We ran rev-vdW-DF2 on the conversion of adsorbed CoCl₂ and adsorbed hydrogen into adsorbed CoCl and adsorbed HCl on Co/Si-terminated CoSi(100) and found that its breaking Co-Cl bond distance at the TS is 2.88 angstrom, its TS Cl···H distance (bond formation) is 1.30 angstrom, its magnitude of the imaginary vibrational wavenumber at the saddle point, slab kept rigid is 24 1/cm, its net Bader charge of the adsorbate at the transition state is -0.48 e and its ZPE difference between transition state and initial state is 0.00 eV.

When the elementary step CoCl* + H* → Co* + HCl* on CoSi₂(111) with Si termination is calculated with rev-vdW-DF2, the breaking Co-Cl bond distance at the TS is 3.94 angstrom, the TS Cl···H distance (bond formation) is 1.53 angstrom, the magnitude of the imaginary vibrational wavenumber at the saddle point, slab kept rigid is 661 1/cm, the net Bader charge of the adsorbate at the transition state is -0.57 e and the ZPE difference between transition state and initial state is -0.11 eV.